r2SCAN+rVV10 predicts that a (0001)-oriented Bi10Se3 surface [R-3m] (Se termination above Bi) has a work function of 5.1 eV.
r²SCAN predicts that a (10-12)-oriented titanium monotelluride surface [P6_3/mmc] (Te termination above 2 Ti) has a work function of 4.0 eV.